Simulation summary

crystal; theory; remark; step-edge diffusion hop rate per path along the lower side of the step at 25 °C [s⁻¹]; step-edge diffusion hop rate per path along the lower side of the step at 100 °C [s⁻¹]; step-edge diffusion hop rate per path along the lower side of the step at 250 °C [s⁻¹]; step-edge diffusion hop rate per path along the lower side of the step at 400 °C [s⁻¹]
stepped Mo(110) with a single Mo adatom and a close-packed step having Ti at every second edge position; transition-state theory on PBEsol; "the same calculation in r2SCAN+rVV10 missed its lab check on barriers; the adatom is metastable, as it's lower once it enters or rearranges the surface; the added element's arrangement is assumed"; 0.83; 270; 190000; 7.5e+06
single Cu adatom at an Co-substituted A-type step of Cu(111), with every second edge atom replaced by Co; transition-state theory on RPBE with PBEsol's prefactor; "the same calculation in r2SCAN+rVV10 missed its lab check on barriers; the added element's arrangement is assumed"; 6.6e+06; 9.5e+07; 2e+09; 1.1e+10
single Rh adatom at a B-type step on Rh(111) with 50% Ni in the edge row, at every other site; transition-state theory on RPBE with PBEsol's prefactor; "the same calculation in r2SCAN+rVV10 missed its lab check on barriers; functionals disagree on its spin; the slab's magnetism may be an artefact; the added element's arrangement is assumed"; 10000; 440000; 3.2e+07; 3.5e+08
single Ir adatom at a B-type step on Ir(111) with 50% Ti in the edge row, at every other site; transition-state theory on PBEsol with r²SCAN+rVV10's prefactor; "the same calculation in r2SCAN+rVV10 missed its lab check on barriers; the adatom is metastable, as it's lower once it enters or rearranges the surface; the added element's arrangement is assumed"; 0.0041; 3.3; 6800; 460000
a single Ni adatom at an A step (with a square microfacet) of Ru(0001); transition-state theory on r²SCAN+rVV10 with PBEsol's prefactor; "this method missed its lab check on barriers; the slab's magnetism may be an artefact"; 0.30; 150; 170000; 8.4e+06
single Mo adatom at an A step (with a square microfacet) of Co(0001); transition-state theory on r²SCAN+rVV10 with RPBE's prefactor; "this method missed its lab check on barriers; functionals disagree on its spin"; 6.1e+06; 8.9e+07; 1.9e+09; 1e+10